DFT results

Compound  Case  Theory  Remark  H–N separation at the saddle point for the bond that forms [Å]  dTS(O–H) of the bond cleaved in the reaction [Å]  N-Hf interatomic distance at the TS geometry (shorter of two bonds broken in the reaction) [Å]  Longer of the two scissile N–Hf bond lengths in the TS geometry [Å]  Lower limit of the transition-state imaginary frequency [1/cm]  Ea(with ZPE) − Ea(without ZPE) [eV]
aminated m-HfO2(001) with 3.8 bridging NH2/nm² and 3.8 bridging OH/nm²  reaction C6H6N* + H* → aniline at a full inhibitor layer of aniline (bound by aniline + NH2* → C6H6N* + NH3; 3.8 per nm²), 1.06 nm² cell  r2SCAN+rVV10  the slab has a lower form  1.42  1.12  2.26  3.39  658  -0.15